{"formula": "the reaction Ir(EtCp)(cod)* → Ir(cyclo[C(CHCH3)CHCHCHCH])(cod)* + H* on Ir(211) precovered with 1.1 (EtCp) per nm²", "case": "1.82 nm² cell, cod: 1,5-cyclooctadiene", "xc": "RPBE//rev-vdW-DF2", "remark": "the layer rearranges into a higher form than its reference, and a lower one may exist; an adsorbate's ring lies on the surface, and has nearly left its metal; the search may have missed a lower arrangement of the layer; the reactant is unbound in this method, so this means little", "activation barrier from the adsorbed reactant [eV]": 0.77}